Simulation summary

- orthorhombic mercury(II) oxide, uniaxial strain ∥ [010]: -2.4%, transverse dimensions constant: r²SCAN+D3(BJ) average nearest-neighbor distance ⟨d_NN⟩ 2.061 Å, smallest first-neighbour distance of oxygen 2.061 Å, distance from oxygen to the furthest atom in its first coordination sphere 2.069 Å
- BaTiSe3 (P3m1), +3% shear strain between [0001] and [11-20]: PBEsol average nearest-neighbor distance ⟨d_NN⟩ 2.682 Å, smallest first-neighbour distance of barium 3.107 Å, distance from barium to the furthest atom in its first coordination sphere 3.380 Å
- orthorhombic BTO, +1.8% [001]/[010] shear strain: HSE06 average nearest-neighbor distance ⟨d_NN⟩ 2.046 Å, smallest first-neighbour distance of titanium 1.819 Å, distance from titanium to the furthest atom in its first coordination sphere 2.275 Å
- Ni2AuAl4 (R-3m), on the lattice of Ni2CuAl4: r2SCAN average nearest-neighbor distance ⟨d_NN⟩ 2.397 Å, avg. NN distance at the Au site (8 neighbors) 2.626 Å
- MnPd (P4/mmm), uniaxial strain ∥ [001]: +1.5%, transverse dimensions constant: PBEsol average nearest-neighbor distance ⟨d_NN⟩ 2.692 Å, smallest first-neighbour distance of manganese 2.692 Å, distance from manganese to the furthest atom in its first coordination sphere 2.783 Å
- 1T''-vanadium ditelluride (C2/m), +2% (010) biaxial strain, out-of-plane dimension fixed: r²SCAN+D3(BJ) average nearest-neighbor distance ⟨d_NN⟩ 2.629 Å, smallest first-neighbour distance of vanadium 2.556 Å, distance from vanadium to the furthest atom in its first coordination sphere 2.820 Å
- LaY₂Sc₃O₉ (Cm), with the lattice vectors of LaY₂Lu₃O₉: HSE06 average nearest-neighbor distance ⟨d_NN⟩ 2.151 Å, avg. NN distance at the Sc site (6 neighbors) 2.263 Å
- NaHg₂GaS₄ (I4̄2m), +2.25% (001) biaxial strain, out-of-plane dimension fixed: HSE06 average nearest-neighbor distance ⟨d_NN⟩ 2.440 Å, smallest first-neighbour distance of sodium 2.799 Å, distance from sodium to the furthest atom in its first coordination sphere 2.799 Å
- Mg₂ZnCoF₈ (P1̄), +2.25% [100]/[001] shear strain: r2SCAN average nearest-neighbor distance ⟨d_NN⟩ 1.983 Å, smallest first-neighbour distance of cobalt 1.984 Å, distance from cobalt to the furthest atom in its first coordination sphere 2.066 Å
- Ga₄Al₂PSb₅ (R3), -4.5% (101̄0) biaxial strain, out-of-plane dimension fixed: HSE06 average nearest-neighbor distance ⟨d_NN⟩ 2.467 Å, smallest first-neighbour distance of antimony 2.546 Å, distance from antimony to the furthest atom in its first coordination sphere 2.634 Å
- Ba₃Mg₂Cu₂As₄ (P3̄m1), with the lattice vectors of Ba₃Mg₂Cu₂Sb₄: r2SCAN average nearest-neighbor distance ⟨d_NN⟩ 2.963 Å, mean first-shell distance ⟨R⟩ for the As site 2.766 Å
- In2Ga4Te3S3 (Cm), +2.25% shear strain between [010] and [001]: r²SCAN+D3(BJ) average nearest-neighbor distance ⟨d_NN⟩ 2.482 Å, smallest first-neighbour distance of gallium 2.318 Å, distance from gallium to the furthest atom in its first coordination sphere 2.703 Å
- Pd₅AuAgIn₅ (Cm), with the lattice vectors of Ni₅AuAgIn₅: PBEsol average nearest-neighbor distance ⟨d_NN⟩ 2.619 Å, avg. NN distance at the Pd site (10 neighbors) 2.644 Å
- BaSrSb₂O₆ (Cm), with the lattice vectors of BaSrBi₂O₆: r2SCAN average nearest-neighbor distance ⟨d_NN⟩ 2.179 Å, avg. NN distance at the Sb site (6 neighbors) 2.197 Å
- T′-La2CuO4 (I4/mmm), +3.6% shear strain between [100] and [001]: r2SCAN average nearest-neighbor distance ⟨d_NN⟩ 2.203 Å, smallest first-neighbour distance of oxygen 1.996 Å, distance from oxygen to the furthest atom in its first coordination sphere 2.383 Å
- MnPt₃Co₂ (Pm), with the lattice vectors of MnFe₃Co₂: PBEsol average nearest-neighbor distance ⟨d_NN⟩ 2.394 Å, avg. NN distance at the Pt site (8 neighbors) 2.469 Å